DFT results

Calculations on α-iron orthosilicate with r²SCAN+U yield an electron mass parallel to the b-axis of 1.2 m₀, an effective mass of electrons along the crystallographic c axis of 2.4 m₀ and an electron mass parallel to the a-axis of 5.7 m₀.

Calculations on Sc8C5 in C2/m with r2SCAN meta-GGA yield a minimum Sc–C interatomic distance of 2.18 Å.

With r²SCAN+rVV10, we obtain for Bi2Cu2Al2S3Cl8 in P63/m an energy offset between the first and second valence bands of 0.00 eV.

Calculations on Cs2CmNb2O7 in Cmcm with r2SCAN meta-GGA yield a computed band gap including spin-orbit coupling of 0.00 eV.